Compound  Symmetry  System  Method  Remark  Largest displacement of a host atom [Å]
Ru₃Co₃Ge₂Si₄  Amm2  neutral Co antisite on the Si site (Co_Si) (next to 4 Co, 2 Ge, 4 Ru and 4 Si), supercell of 36 atoms  r2SCAN  -  0.095
RbKPb₂I₆  R3  neutral H at an interstitial site (Hᵢ), supercell of 30 atoms  r2SCAN  -  1.556
PdAuAg₆  P6̄m2  neutral Ag self-interstitial (Agᵢ), supercell of 24 atoms  r2SCAN  -  0.685
CsCl₂  I4/mmm  neutral H at an interstitial site (Hᵢ), supercell of 30 atoms  r2SCAN  -  0.031
Sr₂CaPt₈Pd  C2/m  neutral Sr self-interstitial (Srᵢ), supercell of 36 atoms  r2SCAN  -  1.339
MnSnSb₂O₈  Cmmm  neutral O self-interstitial (Oᵢ), supercell of 24 atoms  r2SCAN  not the ground state  0.711
MgCdZnSe₃  Imm2  neutral H at an interstitial site (Hᵢ), supercell of 30 atoms  PBEsol  -  0.202
NaZr₂TiF₁₁  C2/m  neutral Ti self-interstitial (Tiᵢ), supercell of 30 atoms  r2SCAN  doubtful  1.415